First-principles data

amorphous SiO2 slab bearing 4.1 OH per square nanometer of surface, gain peak (mostly the O-H stretch of weakly hydrogen-bonded OH bonded to Hf and Si) in the infrared difference spectrum (after less before, reacting groups only, field normal to the surface, 20 cm-1 line width) of the step (O)2HfCl2* + H2O → (O)2HfCl(OH)* + HCl (earlier: HfCl4 binds at O-H and loses Cl as HCl, then the grafted group loses Cl as HCl to another O-H), A_cell = 1.5 nm²; r2SCAN+rVV10 (remark: not checked against measurements; one small patch, and a learned potential made the glass; the product may have lower forms); infrared intensity gained (per cell, as that of one line of the same height): 7.5 km/mol